With r²SCAN+rVV10, we obtain for the etch step (*Ge)(*Si)(*SiH)GeH + H(g) → (*Si)(*SiH)GeH2 + *Ge• (H• breaking the Ge-Ge back bond) on Si0.5Ge0.5(100)-(2×1), with one H on each dimer atom (at a site with one Ge that starts bonded to H at 1.54, Si at 2.40, Si at 2.46 and Ge at 2.44 Å, whose 2.44 Å bond breaks, 1.22 nm² cell) (remark: this method missed its lab check on barriers; for an etchant aimed at that atom, though a free one may go elsewhere; no saddle was found; one random arrangement of the alloy; semilocal DFT tends to lower or remove radicals' barriers) a barrier height above the first point on the reaction path of 0.00 eV.